Computed values

Calculations on CsCl-type LiAu [No. 221] ([001]–[110] shear strain: +3%) with DFT (PBE) (remark: doubtful) yield a Fermi-surface average of vF of 8.853 10⁵ m/s. Calculations on Ge2Si [No. 139] with r2SCAN meta-GGA yield a Fermi-surface average of vF of 11.67 10⁵ m/s and a relative energy vs. the Cmcm polymorph of 586.7 meV atom⁻¹.